the gas-phase reaction MoBr5 → MoBr4 + Br
functional: a collision-limit estimate on ωB97M-V//PBE0-D3(BJ)
remark: not checked against measurements; unsure, as CCSD(T) disagrees
log10(k∞,max/s⁻¹) at 200 °C: 5.8
log10(k∞,max/s⁻¹) at 300 °C: 7.5
log10(k∞,max/s⁻¹) at 400 °C: 8.7

gas-phase reaction CF3I → CF2I + F
functional: a collision-limit estimate on CCSD(T)//PBE0-D3(BJ)
remark: not checked against measurements
log10(k∞,max/s⁻¹) at 200 °C: -36.6
log10(k∞,max/s⁻¹) at 300 °C: -27.1
log10(k∞,max/s⁻¹) at 400 °C: -20.3

gas-phase reaction LaCl3(NMe3) → LaCl3 + NMe3
functional: a collision-limit estimate on r2SCAN-D4//PBE0-D3(BJ)
remark: not checked against measurements
log10(k∞,max/s⁻¹) at 200 °C: 4.0
log10(k∞,max/s⁻¹) at 300 °C: 6.6
log10(k∞,max/s⁻¹) at 400 °C: 8.4

gas-phase reaction [SbF3]2 → 2 SbF3
functional: a collision-limit estimate on PBE0-D3(BJ)
remark: not checked against measurements; the dimer is a loose pair
log10(k∞,max/s⁻¹) at 200 °C: 12.8

gas-phase reaction Hf(OMe)4(OH2) → Hf(OMe)4 + H2O
functional: a collision-limit estimate on ωB97M-V//PBE0-D3(BJ)
remark: not checked against measurements
log10(k∞,max/s⁻¹) at 200 °C: 11.9
log10(k∞,max/s⁻¹) at 300 °C: 12.7

gas-phase reaction PPh3 → PPh2 + Ph
functional: a collision-limit estimate on PBE0-D3(BJ)
remark: not checked against measurements
log10(k∞,max/s⁻¹) at 200 °C: -15.8
log10(k∞,max/s⁻¹) at 300 °C: -9.4
log10(k∞,max/s⁻¹) at 400 °C: -4.9

gas-phase reaction [GaCl2(NMe2)]2 → 2 GaCl2(NMe2)
functional: a collision-limit estimate on ωB97M-V//PBE0-D3(BJ)
remark: not checked against measurements
log10(k∞,max/s⁻¹) at 200 °C: -5.6
log10(k∞,max/s⁻¹) at 300 °C: -1.0
log10(k∞,max/s⁻¹) at 400 °C: 2.1

gas-phase reaction VI3 → VI2 + I
functional: a collision-limit estimate on r2SCAN-D4//PBE0-D3(BJ)
remark: not checked against measurements
log10(k∞,max/s⁻¹) at 200 °C: -9.0
log10(k∞,max/s⁻¹) at 300 °C: -4.7
log10(k∞,max/s⁻¹) at 400 °C: -1.6

the gas-phase reaction AsH2(OtBu) → AsH2 + OtBu
functional: a collision-limit estimate on PBE0-D3(BJ)
remark: not checked against measurements
log10(k∞,max/s⁻¹) at 200 °C: -10.3
log10(k∞,max/s⁻¹) at 300 °C: -5.3
log10(k∞,max/s⁻¹) at 400 °C: -1.7

gas-phase reaction Hf(NMe2)(OiPr)3 → Hf(NMe2)(OiPr)2 + OiPr
functional: a collision-limit estimate on ωB97M(2)//PBE0-D3(BJ)
remark: not checked against measurements
log10(k∞,max/s⁻¹) at 200 °C: -35.4
log10(k∞,max/s⁻¹) at 300 °C: -25.7
log10(k∞,max/s⁻¹) at 400 °C: -18.9

gas-phase reaction VCl3(NEt2) → VCl3 + NEt2
functional: a collision-limit estimate on ωB97M(2)//PBE0-D3(BJ)
remark: not checked against measurements
log10(k∞,max/s⁻¹) at 200 °C: -13.5
log10(k∞,max/s⁻¹) at 300 °C: -7.8
log10(k∞,max/s⁻¹) at 400 °C: -3.7

gas-phase reaction ZnMe(vinyl) → ZnMe + vinyl
functional: a collision-limit estimate on ωB97M(2)//PBE0-D3(BJ)
remark: not checked against measurements
log10(k∞,max/s⁻¹) at 200 °C: -20.2
log10(k∞,max/s⁻¹) at 300 °C: -13.5
log10(k∞,max/s⁻¹) at 400 °C: -8.8